DFT results

At the HISS level, a neutral In vacancy defect (VIn) in Nb4InSiC2 (space group #187) (32-atom cell) shows a N(E) within ~0.4 eV of E_F of 0.341 states/eV per atom.
According to EV93, Ga incorporated on the Fe sublattice (GaFe) (site 3 of 5) in Fe5Co3Pt8 (space group #6) (1 in 10) has a N(E) within ~0.4 eV of E_F of 0.744 states/eV per atom, a DOS spin polarization near E_F of -55.70 %, a total magnetic moment per cell of 45.34 μB and a largest local magnetic moment (spin contribution) of 3.149 μB.